Simulation summary

Crystal & Space group & System & Method & Result \\
\hline
(001)-oriented Bi$_2$Pb$_2$Ni surface & No. 100 & slab: large & r²SCAN & E$_{ads}$(H) from r2SCAN 0.35 eV \\
(VO)2(SO4)2·H2O & P-1 & - & r2SCAN+U+rVV10 & mass density 2.72 g cm⁻³; energy above the convex hull of competing phases 43 meV/atom \\